Simulation summary

formula, symmetry, case, method, remark, result
RbSe3Br, R3m, -, DFT (PBEsol), -, volume 34 Å³ per atom
La4Sc2O9, Cm, -, DFT (r2SCAN), -, highest zone-centre vibration of the computed cell 607.0 cm⁻¹
Cs2Na3H5, C2/m, -, r2SCAN+SOC, -, formation energy -0.2 eV per atom
BaPtCdSn2, Imm2, -, r2SCAN+SOC, -, density of states within about 0.2 eV of the Fermi level 0.434 states/eV per atom
CrCu3, Fm-3m, -, DFT (r2SCAN), not the ground state, magnetic moment 1.0 μB per atom
YNiSi, P4/nmm, -, PET-OMat-S (machine-learned potential), without LO-TO splitting, highest zone-center phonon 322 cm⁻¹
Hf2Nb2CN3, P-3m1, -, WC, -, volume 11 Å³ per atom
PdTe, R-3m, -, r2SCAN+rVV10, without LO-TO splitting, highest zone-center phonon 202 cm⁻¹
Mn2PtGe, P4/mmm, -, HSE12, -, volume 16 Å³ per atom
LaSc2AlN4, Pmmm, -, DFT (r2SCAN), -, density 5.180 g/cm³; mean distance to the nearest neighbour 2.195 Å; lattice constant a 3.161 Å; lattice constant b 4.848 Å; lattice constant c 6.523 Å; mean distance from the La site to its 6 nearest neighbours 2.467 Å
Ta4VCN4, P3m1, -, DFT (r2SCAN), -, volume 10 Å³ per atom
Na2InAlSe4, I-4, -, WC, doubtful: it relaxed to a cell whose proportions differ from the given one's by over 8%, theoretical band gap 1.9 eV
LaLu2Zn, P4mm, with the lattice vectors of LaSc2Zn, DFT-LDA, -, density of states within about 0.2 eV of the Fermi level 1.010 states/eV per atom; mean Fermi velocity 3.224 10⁵ m/s
Cs2ScCl5, P4/mmm, -, PET-OMat-S (machine-learned potential), -, bulk modulus 10 GPa
Ti2VGe6, C222, -, DFT (PBEsol), -, elastic Debye temperature 512.1 K
CdPbF6, R-3, +3% biaxial (0001) strain at constant perpendicular cell length, hybrid DFT (HSE06), doubtful: it relaxed to a cell whose proportions differ from the given one's by over 8%, theoretical band gap 4.1 eV